1. CoGeSi (P2_1/m, No. 11): AM05 formation energy -0.3 eV per atom
2. V3Si (Pm-3m, No. 221): r²SCAN formation energy -0.4 eV per atom; vs expt.: V3Si (Pm-3n): formation enthalpy = -36 kcal/mol, or -0.39 eV/atom (298 K)
3. Ti2TaNbC4 (Pmmm, No. 47): PET-OMAD-S (machine-learned potential) formation energy -0.9 eV per atom
4. Zn2NF (I4_1/amd, No. 141): SCAN (remark: doubtful: it includes the strain energy of another functional's geometry) formation energy -0.9 eV per atom
5. Pt3CdO6 (Cmmm, No. 65): GGA-PBEsol formation energy -0.7 eV per atom
6. Mo2VC (P6_3/mmc, No. 194): HSE formation energy 0.0 eV per atom
7. Ti3C2Ga (P63/mmc): r²SCAN formation energy -1.0 eV per atom
8. ZrTaSn (P4/nmm, No. 129): r²SCAN formation energy -0.4 eV per atom
9. Cs2CaS2 (Ibam, No. 72): PET-OMat-S (machine-learned potential) formation energy -1.4 eV per atom
10. Ga3Al3P5As (P3m1, No. 156): LDA formation energy -0.5 eV per atom
11. Be4CdSSe4 (Imm2, No. 44): LDA (remark: doubtful: it includes the strain energy of another functional's geometry) formation energy -0.8 eV per atom
12. NbRuPdCu (Pmmm, No. 47): r²SCAN formation energy -0.2 eV per atom
13. Sn3Pt2S8Se2 (P3m1, No. 156): optPBE-vdW formation energy -0.4 eV per atom
14. Na2AuAs (Cmcm, No. 63): WC (remark: doubtful: it includes the strain energy of another functional's geometry) formation energy -0.4 eV per atom
15. LaScGa2 (P4/mmm, No. 123): PET-OMat-S (machine-learned potential) formation energy -0.6 eV per atom
16. YTlTeS (C2/m, No. 12): GGA-PBEsol formation energy -1.3 eV per atom
17. K5H3F2 (C2/m, No. 12): rev-vdW-DF2 formation energy -1.2 eV per atom
18. Ti4Zn3Hg (I4/mmm): MACE-MPA-0 (machine-learned potential) formation energy -0.1 eV per atom
19. MnNiIrSn (Pmmm, No. 47): MS-B86bl formation energy -0.2 eV per atom
20. IrNiCu2 (P4mm, No. 99): r²SCAN formation energy 0.1 eV per atom
21. HfSn2S3Se3 (P3m1): rVV10 formation energy -0.7 eV per atom
22. BeHg2S3 (Imm2, No. 44): PET-OMat-S (machine-learned potential) formation energy -0.4 eV per atom
23. Ca4As2ClBr (P2/m, No. 10): GGA-PBEsol formation energy -1.7 eV per atom
24. Ca2Na2SeTeF2 (P4mm, No. 99): r²SCAN formation energy -2.4 eV per atom